Computed values

harmonic transition-state theory on r2SCAN+rVV10//rev-vdW-DF2 predicts that the reaction Rh(MeCp)(chd)* → Rh(cyclo[CH2CHCHCHCHCH])(MeCp)* + H* on Rh(111) (chd: 1,3-cyclohexadiene) (remark: the same calculation in rev-vdW-DF2 missed its lab check on barriers; an adsorbate's ring lies on the surface, and has nearly left its metal; the slab's lower magnetic state isn't used) has a log10 k_b (s⁻¹ per site, unit coverages) at 300 °C of -16.2.
PBE0-D3(BJ)//ωB97X-D3(BJ) predicts that the dissociative attachment process e + SeCl(NiPr2) → Cl⁻ + Se(NiPr2) in the gas phase (remark: not checked against measurements) has a thermodynamic energy threshold E_thr at 0 K of -0.98 eV.